Simulation summary

When O-site N paired with O-site F (N_O–F_O) in m-ZrO2 (charge +1, spin 1/2, on the O site with 3 Zr at a mean 2.09 Å and the O site with 3 Zr at a mean 2.09 Å, about C1 symmetry, nucleus: Zr with 6 O at 2.06 to 2.30 Å and 1 N at 2.15 Å, 2.15 Å from the atom with the most spin) is calculated with PBEsol on HSE06 geometries (remark: this charge is never the stable one; the isotropic part lacks core polarization), the ⁹¹Zr anisotropic hyperfine coupling constant b (A∥ = a + 2b) is -1.70 MHz.